DFT results

r2SCAN+rVV10 gives TiCl4 on the AlN(0001) surface with 3/4 ML OH and 1/4 ML H2O on the top Al atoms (undissociated, 1.00 molecules/nm²) (remark: the slab has an unscreened polarization field; the surface is metastable, as it has a lower form; a bond of the surface opens) a shortest bond from adsorbate Ti to surface O of 2.24 Å, a shortest hydrogen bond (O-H···Cl, from the surface's H to the acceptor) of 2.20 Å and a largest change in Ti-Cl bond length on adsorption of 0.072 Å.

rev-vdW-DF2 gives TiF4 on Ru(0001) precovered with 0.25 ML O in hcp sites, (2×2) cell (undissociated, 0.99 molecules/nm²) (remark: a bond of the surface opens) a shortest bond from adsorbate Ti to surface O of 1.89 Å.

r2SCAN+rVV10 predicts that TiCl4 adsorbed on hydroxylated MgO(111), with 13.1 bridging OH per nm² (undissociated, 1.09 molecules/nm²) (remark: a bond of the surface opens) has a shortest bond from adsorbate Ti to surface O of 1.75 Å, a shortest hydrogen bond (O-H···Cl, from the surface's H to the acceptor) of 1.92 Å and a largest change in Ti-Cl bond length on adsorption of 0.257 Å.

r2SCAN+rVV10 predicts that TiI4 adsorbed on Si(100)-(2×1), with one OH and one H on each dimer, and every OH on the same side of the row (coverage 0.85 per nm², intact) has a shortest bond from adsorbate Ti to surface O of 2.20 Å, a shortest hydrogen bond (O-H···I, from the surface's H to the acceptor) of 2.84 Å and a largest change in I-Ti bond length on adsorption of 0.075 Å.

r2SCAN+rVV10 gives Ti(OiPr)4 adsorbed on TiN(111), with a full layer of O in the places of the next N, and H on one O in three (coverage 0.62 per nm², intact) (remark: an idealized termination) a shortest bond from adsorbate Ti to surface O of 2.19 Å, a shortest hydrogen bond (O-H···O, from the surface's H to the acceptor) of 1.43 Å, a largest change in Ti-O bond length on adsorption of 0.097 Å and a largest change in C-O bond length on adsorption of 0.027 Å.

r2SCAN+rVV10 predicts that TiF4 on amorphous Al2O3 with 7.2 OH/nm² (undissociated, 0.90 molecules/nm²) (remark: partly dissociated, with a bond stretched by over 18%; one small patch, and a learned potential made the glass; the surface is metastable, as it has a lower form; a bond of the surface opens) has a shortest bond from adsorbate Ti to surface O of 2.22 Å, a shortest bond from adsorbate F to surface Al of 1.79 Å and a largest change in Ti-F bond length on adsorption of 0.344 Å.

rev-vdW-DF2 gives TiI4 on a (2×2)-O overlayer at fcc hollows on Ir(111), θ_O = 1/4 ML (undissociated, 0.98 molecules/nm²) (remark: at best metastable, as a reacted form is lower in r2SCAN+rVV10; a bond of the surface opens) a shortest bond from adsorbate Ti to surface O of 1.74 Å.

r2SCAN+rVV10 predicts that TiCl4 on hydroxylated β-Ga2O3(010) with 5.8 μ1-OH and 5.8 bridging OH per nm² (undissociated, 0.73 molecules/nm²) has a shortest bond from adsorbate Ti to surface O of 2.08 Å, a shortest hydrogen bond (O-H···Cl, from the surface's H to the acceptor) of 2.14 Å and a largest change in Ti-Cl bond length on adsorption of 0.219 Å.